rhombohedral GaAl$_{3}$Sb$_{4}$ in R3m, Hg incorporated on the Ga sublattice (Hg$_{Ga}$), 1-in-4 replacement
functional: LDA
remark: doubtful
net spin magnetization integrated over the cell: 0.455 Bohr magnetons
max. atomic spin moment m$_{s}$: 0.097 Bohr magnetons

Ba3BAsO3 in P63/mmc, F substituting for O, 16.7% F
functional: PBE
remark: doubtful: the moment doesn't fit the electron count, so bands are partly filled on this k-mesh
net spin magnetization integrated over the cell: 0.744 Bohr magnetons
max. atomic spin moment m$_{s}$: 0.034 Bohr magnetons

rhombohedral chromic bromide, neutral vacancy on the Cr sublattice (V$_{Cr}$), supercell size: 32 atoms
functional: r2SCAN
net spin magnetization integrated over the cell: 18 Bohr magnetons
max. atomic spin moment m$_{s}$: 3.033 Bohr magnetons

trigonal WMoS$_{3}$Te in P3m1, Cl incorporated on the S sublattice (Cl$_{S}$) (site 1 of 3), x_Cl = 16.7%
functional: PBE+D3(BJ)
remark: doubtful
net spin magnetization integrated over the cell: 0.114 Bohr magnetons
max. atomic spin moment m$_{s}$: 0.077 Bohr magnetons

trigonal InGa$_{3}$Al$_{2}$N$_{6}$ in P3m1, neutral vacancy on the Ga sublattice (V$_{Ga}$) (site 3 of 3), supercell size: 36 atoms
functional: PBEsol
remark: doubtful: the moment doesn't fit the electron count, so bands are partly filled on this k-mesh
net spin magnetization integrated over the cell: 2.839 Bohr magnetons
max. atomic spin moment m$_{s}$: 0.470 Bohr magnetons

β-Si3N4 in P63/m, O substituting for N (site 1 of 2), 1 in 16
functional: PBE
remark: doubtful
net spin magnetization integrated over the cell: 0.108 Bohr magnetons
max. atomic spin moment m$_{s}$: 0.006 Bohr magnetons

rhombohedral bismuth iron oxide in R3c, Mn incorporated on the Fe sublattice (Mn$_{Fe}$), 1-in-6 replacement
functional: r2SCAN+rVV10
net spin magnetization integrated over the cell: 1 Bohr magnetons
max. atomic spin moment m$_{s}$: 3.746 Bohr magnetons

rhombohedral Li$_{2}$TaNbO$_{6}$ in R3, neutral vacancy on the Nb sublattice (V$_{Nb}$), supercell size: 40 atoms
functional: LDA
net spin magnetization integrated over the cell: 5 Bohr magnetons
max. atomic spin moment m$_{s}$: 0.945 Bohr magnetons

ScInN2 in P2/m, neutral In vacancy (site 1 of 2), 24-atom cell
functional: LDA
net spin magnetization integrated over the cell: 1.021 Bohr magnetons
max. atomic spin moment m$_{s}$: 0.282 Bohr magnetons

orthorhombic lead zirconate titanate 50/50 in Pmm2, neutral Zr-on-Pb antisite defect (Zr$_{Pb}$), supercell size: 30 atoms
functional: PBE
remark: doubtful: the moment doesn't fit the electron count, so bands are partly filled on this k-mesh
net spin magnetization integrated over the cell: 0.572 Bohr magnetons
max. atomic spin moment m$_{s}$: 0.296 Bohr magnetons

alpha-tricadmium tellurate, N incorporated on the O sublattice (N$_{O}$) (site 2 of 3), x_N = 8.33%
functional: mBJ
net spin magnetization integrated over the cell: 1 Bohr magnetons
max. atomic spin moment m$_{s}$: 0.609 Bohr magnetons

monoclinic MgSnO$_{2}$ in Cm, F incorporated on the O sublattice (F$_{O}$) (site 5 of 6), 1-in-16 replacement
functional: PBE+D3(BJ)
net spin magnetization integrated over the cell: 1 Bohr magnetons
max. atomic spin moment m$_{s}$: 0.017 Bohr magnetons

MgZnF4 in Cmmm, neutral Mg vacancy, under -2% of biaxial strain in the (001) plane ({001} on the underlying tetragonal axes), 24-atom cell
functional: PBE+D3
remark: doubtful
net spin magnetization integrated over the cell: 2 Bohr magnetons

cubic CuNi$_{7}$ in Fm$\bar{3}$m, Al incorporated on the Ni sublattice (Al$_{Ni}$) (next to 12 Ni), 1-in-28 replacement
functional: PBEsol
remark: doubtful
net spin magnetization integrated over the cell: 12.34 Bohr magnetons

half-Heusler LiMgBi, neutral Li-on-Mg antisite defect (Li$_{Mg}$), supercell size: 24 atoms
functional: AM05
remark: doubtful
net spin magnetization integrated over the cell: 0.327 Bohr magnetons
max. atomic spin moment m$_{s}$: 0.035 Bohr magnetons

trigonal HfSnS$_{4}$ in P$\bar{3}$m1, Fe incorporated on the Hf sublattice (Fe$_{Hf}$), 1-in-4 replacement
functional: LDA
net spin magnetization integrated over the cell: 2 Bohr magnetons
max. atomic spin moment m$_{s}$: 1.820 Bohr magnetons

Sn3N4 in I41/amd, Sb substituting for Sn (4-fold site), 1 in 12
functional: PBE
remark: doubtful
net spin magnetization integrated over the cell: 0.220 Bohr magnetons
max. atomic spin moment m$_{s}$: 0.037 Bohr magnetons

corundum-type gallium sesquioxide, N incorporated on the O sublattice (N$_{O}$), x_N = 4.17%
functional: r2SCAN
net spin magnetization integrated over the cell: 1 Bohr magnetons
max. atomic spin moment m$_{s}$: 0.604 Bohr magnetons

monoclinic GeSi$_{3}$O$_{8}$ in C2, B incorporated on the Si sublattice (B$_{Si}$) (site 1 of 2), 1-in-6 replacement
functional: LAK
net spin magnetization integrated over the cell: 1 Bohr magnetons
max. atomic spin moment m$_{s}$: 0.256 Bohr magnetons

Cs2RbF3 in Fmmm, Se substituting for F (next to 2 Cs and 4 Rb), under -1.2% of biaxial strain in the (110) plane ({100} on the underlying cubic axes), 1 in 15
functional: PBE
net spin magnetization integrated over the cell: 1 Bohr magnetons
max. atomic spin moment m$_{s}$: 0.697 Bohr magnetons

tetragonal HfNiGe in I$\bar{4}$m2, neutral vacancy on the Hf sublattice (V$_{Hf}$), +2% biaxial strain in the (001) plane of the ordered structure, 24-atom supercell
functional: AM05
remark: doubtful
net spin magnetization integrated over the cell: 0.424 Bohr magnetons
max. atomic spin moment m$_{s}$: 0.064 Bohr magnetons

monoclinic Na$_{2}$TaNbO$_{6}$ in C2, Hg incorporated on the Na sublattice (Hg$_{Na}$) (site 2 of 2), x_Hg = 16.7%
functional: LDA
net spin magnetization integrated over the cell: 0.993 Bohr magnetons
max. atomic spin moment m$_{s}$: 0.413 Bohr magnetons

α-quartz germanium(IV) oxide, Bi incorporated on the Ge sublattice (Bi$_{Ge}$), x_Bi = 16.7%
functional: PBEsol
net spin magnetization integrated over the cell: 1 Bohr magnetons
max. atomic spin moment m$_{s}$: 0.254 Bohr magnetons

rhombohedral cadmium dichloride in R$\bar{3}$m, neutral vacancy on the Cd sublattice (V$_{Cd}$), supercell size: 48 atoms
functional: LDA
net spin magnetization integrated over the cell: 0.000 Bohr magnetons
max. atomic spin moment m$_{s}$: 0.000 Bohr magnetons

gamma-phosphorus(V) nitride, C incorporated on the N sublattice (C$_{N}$) (site 3 of 3), 1-in-20 replacement
functional: PBEsol
net spin magnetization integrated over the cell: 0.999 Bohr magnetons
max. atomic spin moment m$_{s}$: 0.296 Bohr magnetons

cubic Ga$_{4}$SbAs$_{3}$ in P$\bar{4}$3m, neutral vacancy on the Sb sublattice (V$_{Sb}$), supercell size: 32 atoms
functional: PBE
remark: doubtful
net spin magnetization integrated over the cell: 0.321 Bohr magnetons
max. atomic spin moment m$_{s}$: 0.021 Bohr magnetons

rhombohedral Mg$_{2}$SnGeO$_{6}$ in R3, neutral vacancy on the Ge sublattice (V$_{Ge}$), supercell size: 40 atoms
functional: PBEsol
net spin magnetization integrated over the cell: 4.002 Bohr magnetons
max. atomic spin moment m$_{s}$: 0.473 Bohr magnetons

rhombohedral Sc$_{2}$BiFeO$_{6}$ in R3, neutral vacancy on the Fe sublattice (V$_{Fe}$), supercell size: 40 atoms
functional: PBE
net spin magnetization integrated over the cell: 14 Bohr magnetons
max. atomic spin moment m$_{s}$: 3.751 Bohr magnetons

trigonal TiSiC$_{2}$ in P3m1, As incorporated on the C sublattice (As$_{C}$) (site 4 of 6), 1-in-18 replacement
functional: optB88-vdW
remark: doubtful
net spin magnetization integrated over the cell: 0.254 Bohr magnetons
max. atomic spin moment m$_{s}$: 0.050 Bohr magnetons

MgCdSn2O6 in R3, Ga substituting for Sn (site 1 of 2), 1 in 8
functional: PBEsol
net spin magnetization integrated over the cell: 0.999 Bohr magnetons
max. atomic spin moment m$_{s}$: 0.087 Bohr magnetons

wurtzite boron nitride, neutral vacancy on the N sublattice (V$_{N}$), biaxial ε$_{∥}$ = +1.5% on (0001), 36 atoms/cell
functional: PBEsol
net spin magnetization integrated over the cell: 0.999 Bohr magnetons
max. atomic spin moment m$_{s}$: 0.118 Bohr magnetons

monoclinic Ga$_{3}$Al$_{2}$P$_{5}$ in Cm, neutral P-on-Ga antisite defect (P$_{Ga}$) (site 2 of 3), supercell size: 30 atoms
functional: LDA
net spin magnetization integrated over the cell: 0.000 Bohr magnetons
max. atomic spin moment m$_{s}$: 0.000 Bohr magnetons